First-principles data

Compound  Case  Functional  Remark  ΔΦe, positive for increasing effective work function [eV]
substitutional C at the O site in an amorphous HfO2 stack between TiN(001) electrodes with 5.2 extra O/nm²  outermost electrode layer at interface 1, site coordinated by 1 Hf + 1 Ti, 8.6×10¹³ cm⁻²  HSE06 hybrid DFT  one site in one model; the defect moves or rebonds away from this site; includes a wider rearrangement of the stack; only its sign was checked against measurements  -0.15